formula, symmetry, functional, cohesive energy [eV per atom], expt.
RbClO₃, R3m, r2SCAN+rVV10, 3.02, -
wurtzite AlN, P63mc, r²SCAN, 5.83, cohesive energy = 5.76 eV per atom (heats of formation)